Si(100)-(2×1):Cl with one Cl on each dimer atom, etch step (*Ge)2(*SiCl)SiCl → the surface without it + SiCl2(g) (SiCl2 leaving, with its neighbour's Cl; Ge in place of two of the site's Si neighbours), 1.18 nm² supercell / RPBE//r2SCAN+rVV10 (remark: r2SCAN+rVV10 missed its lab check on barriers; for the first to leave a perfect terrace; the saddle may be that of another motion) / activation energy barrier: 4.01 eV / reverse activation energy from an intermediate: 1.04 eV / overall barrier including desorption (largest rise from any state to a later one): 4.01 eV
amorphous SiO2 with 4.1 OH per nm², reaction O-H* + SiMe3Cl → O-SiMe2Cl* + CH4 (first ligand exchange), 1.45 nm² cell / ωB97M-V//r2SCAN+rVV10 with a CCSD(T) cluster correction (remark: r2SCAN+rVV10 missed its lab check on barriers; one patch of a glass that a learned potential made) / activation energy with respect to the adsorbed reactant: 2.22 eV / transition-state energy relative to the separated reactants: 1.36 eV / reverse activation barrier measured from the adsorbed final state: 3.32 eV / overall energy barrier including desorption (largest rise from any state to a later one): 2.22 eV